First-principles data

HSE06 run on InPd4Sb3, (010) film, about 11 Å thick (on the ordered crystal's own axes) (remark: doubtful: the cells may differ in a second way, such as a distortion that only some of them made, so their differences needn't come from the stated change) finished: DOS near EF (about ±0.2 eV) = 0.514 states/eV per atom
r²SCAN+SOC run on La2WMoC3(010) slab (space group Cm), 8.5 Å film finished: DOS near EF (about ±0.2 eV) = 0.466 states/eV per atom
r²SCAN+D3(BJ) run on BaAsF (space group Cmcm) (remark: doubtful) finished: DOS near EF (about ±0.2 eV) = 0.161 states/eV per atom
N12 run on YIr2P2, (100) film, about 8 Å thick (on the ordered crystal's own axes) finished: DOS near EF (about ±0.2 eV) = 0.507 states/eV per atom
HSE06 run on Nb4CrN5 (space group I4/m), (110) surface, 9.7 Å film finished: DOS near EF (about ±0.2 eV) = 0.303 states/eV per atom, spin polarization P close to the Fermi level = 0.20 %, maximum spin magnetic moment on a single atom = 2.668 Bohr magnetons
r2SCAN run on Pd5Sn(10-10) slab (space group R32), 6.9 Å film (remark: doubtful) finished: DOS near EF (about ±0.2 eV) = 0.956 states/eV per atom
HSE06 run on Hf4ZnInC2(11-20) slab (space group P-6m2), 8.2 Å film finished: DOS near EF (about ±0.2 eV) = 0.494 states/eV per atom
HSE06 run on IrNiCu2 (space group P4mm) finished: DOS near EF (about ±0.2 eV) = 0.623 states/eV per atom, mean magnitude of the group velocity on the Fermi surface = 4.228 10⁵ m/s